Q: What does HSE12 give for GaAl2NAs2 [Cm]?
A: The average DOS within approximately ±0.4 eV of the Fermi level is 0.048 states/eV per atom.

Task: estimate the HISS+SOC result for Zn2SnTe4 [P-42m].
Answer: CBM effective mass 0.14 m₀

Q: What does MACE-MPA-0 (machine-learned potential) give for GaAl4PSb4 [R3m] (+3% equibiaxial strain in (0001))?
A: The lowest q = 0 optical phonon frequency ν_opt (minus sign if imaginary) is 37.01 1/cm.

Task: estimate the RPA@r2SCAN result for Ta3NbRu4 [Imm2].
Answer: enthalpy of mixing ΔH_mix from the Cmmm end members TaRu and NbRu -8.500 meV atom⁻¹